r2SCAN on r2SCAN+rVV10 geometries gives a surface Mo atom (bonded to 10 Mo, and to S of the adsorbate; 0.1 Å above the adsorbate-free surface's top heavy atom; one of 2 alike) beside intact adsorbed H2S on bare (110)-oriented molybdenum surface (coverage 0.89 × 10¹⁴ cm⁻²) (remark: at best metastable, as a reacted form is lower) a ground-state Bader charge of Mo of 0.10 e and a Q_Bader of Mo (final state, incl. core-hole charge) of -0.34 e.
r2SCAN on r2SCAN+rVV10 geometries predicts that a Mo atom (in ClMoO2; bonded to 2 O and Cl, and to 2 O of the surface) of the adsorbed product of the step O-H* + MoO2Cl2 → O-MoO2Cl* + HCl on amorphous HfO2 with 6.7 OH groups/nm² (coverage 0.84 × 10¹⁴ cm⁻²) (remark: one small patch, and a learned potential made the glass; the product may have lower forms) has a ground-state Bader charge of Mo of 2.63 e.
r2SCAN+rVV10 gives single Mo atom on free-standing ML 1H-WS2 with an in-plane S divacancy, both vacancies in the top face at adjacent sites (landing site for approach from below) a net atomic charge of Mo from Bader analysis of 0.88 e, a site-projected moment of Mo (Hirshfeld scheme) of 3.71 Bohr magnetons, a total magnetic moment of 4 Bohr magnetons, a nearest-neighbour Mo–S distance of 2.42 Å and a nearest-neighbour Mo–W distance of 2.96 Å.
r2SCAN predicts that Mo interstitial in a-Zn2SiO4 (charge state 0, averaged over the lowest-energy site in each cell) (remark: a learned potential made the glass; charge or spin leaves the guest in some cells; an electronic state is unsure) has a net atomic charge of Mo from Bader analysis of 1.84 e and a total magnetic moment of 3 Bohr magnetons.
r2SCAN on r2SCAN+rVV10 geometries predicts that a Mo atom (in Cl2HMoO2; bonded to 2 O, H and 2 Cl, and to Si of the surface) of reacted MoO2Cl2 (split into Cl2MoO (on H and Si) and O (on Si)) on Si(111):H with a single H on every topmost Si atom (coverage 0.87 × 10¹⁴ cm⁻²) (remark: other products may be lower) has a ground-state Bader charge of Mo of 1.87 e.
r2SCAN gives P on S's site next to interstitial H in 2H-MoS2 (space group P63/mmc) (2H polytype, at the measured lattice, charge 0, atom: Mo with 1 P at 2.37 Å and 5 S at 2.40 to 2.42 Å, 2.4 Å from the defect) a ground-state Bader charge of Mo of 1.17 e and a Bader charge difference Δq of Mo (defective minus pristine crystal) of -0.07 e.
r2SCAN on r2SCAN+rVV10 geometries gives a Mo atom (in ClMoO2; bonded to 2 O and Cl, and to 3 O of the surface) of the adsorbed product of the step O-H* + MoO2Cl2 → O-MoO2Cl* + HCl on β-phase Ga2O3 (010) facet with a hydroxyl layer of 5.8 terminally bound and 5.8 bridge-bonded OH per nm² (coverage 0.73 × 10¹⁴ cm⁻²) (remark: the product may have lower forms) a ground-state Bader charge of Mo of 2.66 e.
r2SCAN on r2SCAN+rVV10 geometries predicts that a Mo atom (in Cl2MoO; bonded to O and 2 Cl, and to 2 O of the surface) of the adsorbed product of the step O-H* + O-MoOCl3* → (O)2MoOCl2* + HCl (earlier: MoOCl4 binds at O-H and loses Cl as HCl) on amorphous SiO2 with 4.1 OH per nm² (coverage 0.69 per nm²) (remark: one small patch, and a learned potential made the glass; the surface is metastable, as it has a lower form; the product may have lower forms; less sure, as electrons probably drifted into a level that the hole pulls down) has a Q_Bader of Mo (final state, incl. core-hole charge) of 2.29 e and an adsorbate Bader electron gain in the core-hole state (overstates charge transfer) of 0.60.